DFT results

Formula	System	Functional	Remark	O K-edge onset energy (σ = 0.25 Mb) [eV]	Centre of gravity of the oxygen K-edge X-ray absorption spectrum over 528–548 eV [eV]	Location of the 1st of 2 maxima in the O K-edge absorption cross-section [eV]	Absorption peak position E<sub>peak</sub> at the O K edge (peak 2 of 2) [eV]
InGaZnO<sub>4</sub> (amorphous)	O atom (neighbours Ga at 1.81 Å (which has 4 O), Zn at 1.96 Å (4 O), In at 2.00 Å (4 O); 2.56 Å from the defect) at an O vacancy (charge +2; the missing O was bonded to 2 In and 1 Zn; nearest metals In at 2.0 Å, In at 2.1 Å, Zn at 2.8 Å, Zn at 3.5 Å and Ga at 3.6 Å), broadened by 1 eV, energy scale aligned to the experimental peak of ZnO	r²SCAN with a full core hole	such values missed their lab check; a learned potential made the glass; includes a lasting rearrangement of the glass	531.07	538.65	536.7	544.9